Calculated properties

With r²SCAN+SOC, we obtain for the (1 0 0) facet of barium silicide BaSi in Cmcm, orthorhombic (12.3 Å thick film) a density of states within about 0.2 eV of the Fermi energy of 0.559 states/eV per atom.

With MACE-MPA-0 (machine-learned potential), we obtain for chlorine incorporated on the oxygen sublattice (Cl(O)) (6-fold site) in strontium zirconium titanium oxide Sr2ZrTiO6 in I4/m, tetragonal (1 of 24 replaced) a substitution energy E_sub of 2.91 eV.

Calculations on a freestanding sheet of BiSb3Se2Te4 in Cm, monoclinic (thickness 1 layer) with DFT-HSE06 yield a calculated energy gap of 1.06 eV.

With DFT-PBE, we obtain for a neutral tellurium-on-selenium antisite (Te(Se)) (next to 1 Bi and 2 Sb) in a sheet of Bi2Sb2Se3Te3 (20-atom supercell) (remark: doubtful) an EA of 4.74 eV.